Simulation summary

We ran r²SCAN+rVV10 on P-421c Pd4Se(001) on I-4 Cu2ZnSnS4(100) and found that its shortest interfacial contact distance is 2.27 Å.
We ran r²SCAN with hybrid band edges on the a-Hf$_{0.7}$In$_{0.3}$O$_{1.85}$/4H-SiC interface (remark: a learned potential made the glass) and found that its hole tunneling barrier is 2.181 eV.
We ran dielectric-dependent PBE0 on the a-Ti$_{0.7}$B$_{0.3}$O$_{1.59}$N$_{0.18}$/GaN interface (remark: a learned potential made the glass) and found that its calculated E$_{g}$,ins is 4.642 eV.
We ran r2SCAN on crystalline Ru$_{3}$Re/a-Al$_{2}$O$_{3}$ (remark: a learned potential made the glass; this method failed its lab check) and found that its metal gate effective work function is 4.790 eV.